DFT results

We ran PBEsol on a neutral phosphorus-site vacancy (3-fold site) in Al3BN2P2 (P3m1) (calculated in a cell of 32 atoms) and found that its density of states within about 0.4 eV of the Fermi energy is 0.130 states/eV per atom.
When a (010)-oriented film of BaMgF4 (slab thickness of about 7 Å) is calculated with HISS, the calculated minimum direct energy gap is 9.752 eV.
When neutral hafnium on the indium site in Hf2InN (P63/mmc) (32-site supercell, all Δμ = 0 relative to the elemental phases) is calculated with PET-OMAD-S (machine-learned potential), the defect formation energy is 0.5 eV.
We ran PBEsol on a germanium-for-aluminum substitution in MoRu3Al2 (P4/mmm) (substitution level 1/8) and found that its energy of substitution is 0.5 eV.
We ran OFR2 on a neutral nickel-site vacancy (site 2 of 5) in Ni8Ge3Si (Imm2) (calculated in a cell of 36 atoms) and found that its density of states within about 0.4 eV of the Fermi energy is 0.555 states/eV per atom.
We ran N12 on hcp Ru and found that its density of states within about 0.4 eV of the Fermi energy is 0.835 states/eV per atom.
When a nitrogen-for-oxygen substitution (next to 2 Hf and 1 Ti) in HfTiO4 (P-421m) (substitution level 1/16) is calculated with PBEsol+U, the M_tot per cell is 0.998 μ_B and the maximum site-projected spin moment is 0.475 μ_B.
We ran PET-OMat-S (machine-learned potential) on BaPbCl4 (P4/mmm) and found that its V/N is 32 A^3/atom.